* Sr<sub>4</sub>CrTa<sub>3</sub>O<sub>12</sub> [Im-3m]: r²SCAN+U intraband plasma frequency 2.72 eV, root-mean-square Fermi velocity 4.49 ×10⁵ m/s, bulk resistivity × electron mean free path 31.7 ×10⁻¹⁶ Ω m², spin polarization P of the electric current -100 %
* BaPdPtGe<sub>2</sub> [I-4m2]: DFT-r2SCAN intraband plasma frequency 4.61 eV, root-mean-square Fermi velocity 5.85 ×10⁵ m/s, bulk resistivity × electron mean free path 14.3 ×10⁻¹⁶ Ω m², lowest free-carrier plasma energy 3.47 eV, maximum plasma frequency 5.08 eV, resistivity scaling figure of merit ρλ for the best axis 11.2 ×10⁻¹⁶ Ω m²